Computed values

At the DFT (PBEsol) level, Ga5Sb3Se3 (Pmm2) shows a GH of 18.58 GPa, a Young's modulus (Voigt–Reuss–Hill average) of 47.21 GPa, a Poisson's ratio from the Hill-averaged bulk and shear moduli of 0.271, a longitudinal sound velocity vl (polycrystalline) of 3.375 km s⁻¹, a transverse sound velocity vt of the polycrystalline aggregate of 1.892 km s⁻¹ and a θD^el of 207.3 K.
According to PET-MAD-S 1.6 (machine-learned potential), MgAgInSn (P3m1, trigonal) has a GH of 18.27 GPa, a Young's modulus (Voigt–Reuss–Hill average) of 48.61 GPa, an elastic stiffness coefficient c11 of 65.33 GPa, an elastic stiffness coefficient c12 of 41.82 GPa, an elastic stiffness coefficient c13 of 24.81 GPa and an elastic stiffness coefficient c33 of 121.0 GPa.
According to PET-OMAD-S (machine-learned potential), Ga5N4P (Imm2) has a GH of 81.40 GPa, a Young's modulus (Voigt–Reuss–Hill average) of 206.4 GPa, a Poisson's ratio from the Hill-averaged bulk and shear moduli of 0.268, an estimated Vickers hardness (empirical correlation) of 12.29 GPa, a longitudinal sound velocity vl (polycrystalline) of 6.736 km s⁻¹ and a transverse sound velocity vt of the polycrystalline aggregate of 3.791 km s⁻¹.
According to PET-MAD-S 1.6 (machine-learned potential), Sr2Zn2Al (Immm, orthorhombic) has a GH of 20.05 GPa, a Young's modulus (Voigt–Reuss–Hill average) of 51.01 GPa, a Poisson's ratio from the Hill-averaged bulk and shear moduli of 0.272, a longitudinal sound velocity vl (polycrystalline) of 3.910 km s⁻¹, a transverse sound velocity vt of the polycrystalline aggregate of 2.187 km s⁻¹ and a θD^el of 243.5 K.